Crystal	Space group	System	Method	Remark	Substitution energy [eV]
IrRh3	Pm-3m	substitutional Au impurity at the Rh site (Au_Rh), site fraction 1/24	DFT-HSE06	-	1.06
Ta2V2GeSi	P4mm	substitutional In impurity at the Ge site (In_Ge), site fraction 1/4	SOGGA	doubtful: it includes the strain energy of another functional's geometry	2.42
Ti2Rh2CoCuAl2	P-4m2	substitutional Ge impurity at the Al site (Ge_Al), site fraction 1/8	DFT-PBEsol	-	0.60
Na3Bi	P-3c1	substitutional Ge impurity at the Bi site (Ge_Bi), site fraction 1/6	AM05	doubtful: it includes the strain energy of another functional's geometry	1.82